Q: What does HSE06+D3 give for NF3 [Pnma, no. 62]?
A: The enthalpy of formation is -0.51 eV per atom.

Q: What does r²SCAN give for ErHPo [P-6m2, no. 187]?
A: The enthalpy of formation is -1.07 eV per atom.

Task: estimate the r²SCAN result for NbW3 [Pm-3n, no. 223].
Answer: enthalpy of formation 0.19 eV per atom

Q: What does HSEsol give for CdTiO3 [Pna21, no. 33]?
A: The enthalpy of formation is -2.44 eV per atom.
Measurements on CdTiO3 (phase not stated) find a formation enthalpy of -1231 kJ/mol (298 K).

Q: What does r²SCAN give for CoAl5(BO3)6 [P321, no. 150]?
A: The enthalpy of formation is -2.78 eV per atom.

Q: What does r2SCAN+rVV10 give for Ba2Sn4Te5S [P-3m1, no. 164]?
A: The enthalpy of formation is -0.91 eV per atom.

Task: estimate the r²SCAN result for BaLa2MnS5 [I4/mcm].
Answer: enthalpy of formation -2.22 eV per atom

Task: estimate the r2SCAN+rVV10 result for Ba6SrBi3F8 [P4/mmm, no. 123].
Answer: enthalpy of formation -3.18 eV per atom